First-principles data

| Compound | Space group | Case | Theory | Remark | Result |
|---|---|---|---|---|---|
| tetragonal Ti3Ag | P4/nmm | (100) face, 8.6 Å thick layer | HSE06 | - | N(E) within ~0.2 eV of EF 0.645 states/eV per atom |
| tetragonal YRh2B2C | I4/mmm | (100) face, 3.7 Å thick layer | r2SCAN+SOC | - | N(E) within ~0.2 eV of EF 0.376 states/eV per atom |
| rhombohedral PdAu12In6 | R-3 | (0001) face, 8.0 Å thick layer | r2SCAN+SOC | doubtful | N(E) within ~0.2 eV of EF 0.282 states/eV per atom |
| orthorhombic Pt2B | Pnnm | - | r²SCAN | - | N(E) within ~0.2 eV of EF 0.206 states/eV per atom |
| hexagonal ordered PdIn0.5Ga0.5 | P6_3/mmc | (11-20) face, 8.3 Å thick layer | WC | - | N(E) within ~0.2 eV of EF 0.414 states/eV per atom |
| orthorhombic HfCoSi | Pnma | (001) face, 10.5 Å thick layer | HSE06 | - | N(E) within ~0.2 eV of EF 0.541 states/eV per atom |
| hexagonal Cu2Sn3 | P6_3/mmc | (0001) face, 12.6 Å thick layer | BEEF-vdW | - | N(E) within ~0.2 eV of EF 0.530 states/eV per atom |
| monoclinic SnMoS3Se | C2/m | 2D slab, 1-layer slab | v2-sregTM | - | N(E) within ~0.2 eV of EF 0.363 states/eV per atom |
| cubic NiAlP | F-43m | (110) face, 3.8 Å thick layer | r²SCAN | - | N(E) within ~0.2 eV of EF 0.284 states/eV per atom |
| Ta2VC2 | - | (11-20) thin film, approximately 9 Å thick, indexed in the ordered unit cell, with Hf on the outermost Ta sites | SCAN+rVV10 | - | N(E) within ~0.2 eV of EF 0.406 states/eV per atom |
| tetragonal Au4Si | I-42m | - | r2SCAN+SOC | - | N(E) within ~0.2 eV of EF 0.106 states/eV per atom |
| Ca2Cu2Ga | C2/c | (010) surface, 5.6 Å film | HSEsol | - | N(E) within ~0.2 eV of EF 0.536 states/eV per atom |
| orthorhombic CaLa2Zn | Immm | (001) face, 12.3 Å thick layer | r2SCAN+SOC | - | N(E) within ~0.2 eV of EF 1.284 states/eV per atom |
| orthorhombic Pd2Al | Pnma | (001) face, 15.6 Å thick layer | mTASK | - | N(E) within ~0.2 eV of EF 0.355 states/eV per atom |
| VRh5 | - | (010) thin film, thickness: approx. 11 Å | optB88-vdW | - | N(E) within ~0.2 eV of EF 1.002 states/eV per atom |
| Pd4Au3 | - | (001) thin film, ≈10-Å-thick layer, film plane {110} in the underlying cubic frame, outermost Pd exchanged for Pt | LDA | - | N(E) within ~0.2 eV of EF 1.278 states/eV per atom |
| trigonal TaVN | P3m1 | (11-20) face, 4.5 Å thick layer | optPBE-vdW | - | N(E) within ~0.2 eV of EF 0.679 states/eV per atom |
| tetragonal Ti3Co2Cu | P4/mmm | - | SOGGA | - | N(E) within ~0.2 eV of EF 1.180 states/eV per atom; largest atomic spin magnetic moment 0.000 μB |
| tetragonal WNi3Zn2 | P4/mmm | (101) face, 10.3 Å thick layer | PBEsol | - | N(E) within ~0.2 eV of EF 0.661 states/eV per atom |
| trigonal PdAg5Sn2 | P3m1 | (11-20) face, 4.6 Å thick layer | HSE06 | - | N(E) within ~0.2 eV of EF 0.276 states/eV per atom |
| trigonal RhPd | P-3m1 | (10-11) face, 9.1 Å thick layer | PBEsol | - | N(E) within ~0.2 eV of EF 1.871 states/eV per atom |
| tetragonal LaYGa2 | P4/mmm | - | r²SCAN | - | N(E) within ~0.2 eV of EF 0.490 states/eV per atom; mean Fermi velocity ⟨vF⟩ 4.634 10⁵ m/s |
| tetragonal Ag3Te | I4/mmm | - | r²SCAN | - | N(E) within ~0.2 eV of EF 0.142 states/eV per atom |
| tetragonal ordered Hf0.25Zr0.25Ti0.5N | P4mm | (110) face, 4.4 Å thick layer | r²SCAN | - | N(E) within ~0.2 eV of EF 0.462 states/eV per atom |
| hexagonal HfAgZn | P-62m | - | BEEF-vdW | - | N(E) within ~0.2 eV of EF 0.492 states/eV per atom |
| tetragonal Ba3Mg2 | P4/mmm | (101) face, 8.4 Å thick layer | HSE06 | doubtful | N(E) within ~0.2 eV of EF 1.004 states/eV per atom |
| tetragonal Rh2Zn | I4/mmm | (001) face, 5.5 Å thick layer | r2SCAN+rVV10 | - | N(E) within ~0.2 eV of EF 2.281 states/eV per atom |
| CaIr2SiGe | P4/nmm | (100) surface, 8.3 Å film | r2SCAN+D3(BJ)-ATM | - | N(E) within ~0.2 eV of EF 0.375 states/eV per atom |
| Ti2WSi2 | - | (101) thin film, approximately 11 Å thick, indexed in the ordered unit cell, with Hf on the outermost Ti sites | HSE06 | - | N(E) within ~0.2 eV of EF 0.325 states/eV per atom |
| AgGa3Al | P63mc | - | PBEsol | doubtful | N(E) within ~0.2 eV of EF 0.340 states/eV per atom |
| tetragonal Ta2W | I4/mmm | - | PBEsol | - | N(E) within ~0.2 eV of EF 0.910 states/eV per atom; mean Fermi velocity ⟨vF⟩ 5.471 10⁵ m/s |
| NiCuAl2 | Fm-3m | - | r²SCAN | - | N(E) within ~0.2 eV of EF 0.220 states/eV per atom; mean Fermi velocity ⟨vF⟩ 10.53 10⁵ m/s |